PET-OMat-S (machine-learned potential) run on W2MoS5Te (P3m1, trigonal) (remark: doubtful: it includes the strain energy of another functional's geometry) finished: energy of formation = -0.67 eV per atom
PBEsol run on barium strontium gallium oxide (BaSrGa4O8) (P1, triclinic) finished: energy of formation = -2.30 eV per atom
HSE06 run on MgAgZn2Se4 (Ama2) finished: energy of formation = -0.71 eV per atom
HSE06 run on In3BP4 (Amm2) finished: energy of formation = -0.05 eV per atom
rVV10 run on SrPbPCl (Pmm2, orthorhombic) finished: energy of formation = -0.95 eV per atom
LDA run on SnGeSb4Se8, 2D sheet finished: energy of formation = -0.22 eV per atom
LDA run on cadmium lead copper oxide (CdPbCu4O6) (Pmm2, orthorhombic) (remark: doubtful: it includes the strain energy of another functional's geometry) finished: energy of formation = -0.90 eV per atom
BEEF-vdW run on strontium copper titanium selenide (Sr2Cu2TiSe5) (C2/m, monoclinic) (remark: doubtful: it includes the strain energy of another functional's geometry) finished: energy of formation = -1.15 eV per atom